CrFeCoZn (F-43m) by MACE-MPA-0 (machine-learned potential) => C11 125.8 GPa, C12 155.8 GPa, C44 95.61 GPa
ZrSiC2 (R3m) by PET-OMat-S (machine-learned potential) => C11 258.3 GPa, C12 95.66 GPa, C13 85.92 GPa, C33 335.5 GPa, C44 -28.37 GPa
CsRbMg2Br3I3 (No. 187) by DFT-PBEsol => C11 22.25 GPa, C12 10.14 GPa, C13 4.27 GPa, C33 33.29 GPa, C44 -1.85 GPa, maximum zone-centre phonon frequency ω_max of the modelled cell 304.4 cm-1
RuFe2Ni (P4/mmm) by MACE-MPA-0 (machine-learned potential) (remark: doubtful: the cell is unstable against strain in DFT) => C11 199.7 GPa, C12 202.0 GPa, C13 141.9 GPa, C33 227.4 GPa, C44 120.8 GPa
RbZnBr3 (P63/mmc) by DFT-PBEsol => C11 30.53 GPa, C12 11.38 GPa, C13 6.26 GPa, C33 43.41 GPa, C44 -2.27 GPa, maximum zone-centre phonon frequency ω_max of the modelled cell 199.6 cm-1
La3In (Fm-3m) by PET-MAD-S 1.6 (machine-learned potential) (remark: doubtful: the cell is unstable against strain in DFT) => C11 37.90 GPa, C12 41.69 GPa, C44 11.64 GPa
Sn2Si2GeC3 (R3m) by PET-OMAD-S (machine-learned potential) => C11 232.9 GPa, C12 80.10 GPa, C13 24.25 GPa, C33 136.8 GPa, C44 -66.17 GPa, maximum zone-centre phonon frequency ω_max of the modelled cell 811.5 cm-1
Mg3P2O8 (R-3m) by DFT-PBEsol (remark: doubtful: the cell is unstable against strain in DFT) => C11 242.2 GPa, C12 88.07 GPa, C13 96.60 GPa, C33 337.7 GPa, C44 -90.27 GPa